Computed values

When GdScO3 perovskite (+2% biaxial strain in the (110) film plane, Pnma symmetry) is calculated with GGA-PBEsol (remark: not checked against measurements), the strain energy relative to the stress-free cell is 11.9 meV per formula unit and the mean in-plane stress (positive if tensile) is 1.5 GPa.